[HSE06 hybrid DFT] Mo₂WB₂ in P4/mbm, tetragonal (remark: doubtful: it includes the strain energy of another functional's geometry): ΔHf = -0.37 eV/atom